Q: What does DFT-r2SCAN give for the Ti-Rh-Au compound Ti₂Rh₂Au [P4/mbm]?
A: The mean Bader basin volume V_Bader of Ti is 9.6 Å³, the mean Bader basin volume V_Bader of Rh is 18.8 Å³ and the mean Bader basin volume V_Bader of Au is 21.1 Å³.

Q: What does DFT-r2SCAN give for the Tm-Au compound Tm₂Au [Pnma]?
A: The mean Bader basin volume V_Bader of Tm is 18.3 Å³ and the mean Bader basin volume V_Bader of Au is 37.6 Å³.

Q: What does DFT-r2SCAN give for AuCu3-type ThSn₃?
A: The mean Bader basin volume V_Bader of Th is 24.2 Å³ and the mean Bader basin volume V_Bader of Sn is 27.5 Å³.

Task: estimate the DFT-r2SCAN result for Na₃U₂NpN₆ (sodium uranium neptunium nitride) [C2/m].
Answer: mean Bader basin volume V_Bader of Na 9.1 Å³, mean Bader basin volume V_Bader of U 16.8 Å³, mean Bader basin volume V_Bader of Np 17.3 Å³ and mean Bader basin volume V_Bader of N 16.9 Å³

Q: What does DFT-r2SCAN give for RhSi₄ (rhodium silicide) [P3₁21]?
A: The mean Bader basin volume V_Bader of Rh is 18.5 Å³ and the mean Bader basin volume V_Bader of Si is 14.4 Å³.

Q: What does DFT-r2SCAN give for Sc6SiTe2 [Pnma]?
A: The mean Bader basin volume V_Bader of Sc is 16.5 Å³, the mean Bader basin volume V_Bader of Si is 33.4 Å³ and the mean Bader basin volume V_Bader of Te is 36.7 Å³.

Task: estimate the DFT-r2SCAN result for the Mg-Zn-Al compound MgZn₃Al₂ [C2/c].
Answer: mean Bader basin volume V_Bader of Mg 5.9 Å³, mean Bader basin volume V_Bader of Zn 18.5 Å³ and mean Bader basin volume V_Bader of Al 17.5 Å³

Q: What does DFT-r2SCAN give for Ca2Mg3Au4 [P21/c]?
A: The mean Bader basin volume V_Bader of Ca is 14.0 Å³, the mean Bader basin volume V_Bader of Mg is 6.7 Å³ and the mean Bader basin volume V_Bader of Au is 36.3 Å³.

Task: estimate the r²SCAN+rVV10 result for Li₄InBr₅ (lithium indium bromide) [P3m1].
Answer: mean Bader basin volume V_Bader of Li 3.8 Å³, mean Bader basin volume V_Bader of In 36.2 Å³ and mean Bader basin volume V_Bader of Br 44.2 Å³

Q: What does DFT-r2SCAN give for the La-Ru-Au compound La₂RuAu [Amm2]?
A: The mean Bader basin volume V_Bader of La is 23.1 Å³, the mean Bader basin volume V_Bader of Ru is 26.4 Å³ and the mean Bader basin volume V_Bader of Au is 30.1 Å³.

Task: estimate the DFT-r2SCAN result for the Sc-Ti-In compound ScTi₂In [Ama2].
Answer: mean Bader basin volume V_Bader of Sc 13.1 Å³, mean Bader basin volume V_Bader of Ti 17.7 Å³ and mean Bader basin volume V_Bader of In 32.0 Å³

Task: estimate the DFT-r2SCAN result for Ca₂RhPdP₂ (calcium rhodium palladium phosphide) [Pmc2₁].
Answer: mean Bader basin volume V_Bader of Ca 13.3 Å³, mean Bader basin volume V_Bader of Rh 22.7 Å³, mean Bader basin volume V_Bader of Pd 23.0 Å³ and mean Bader basin volume V_Bader of P 22.4 Å³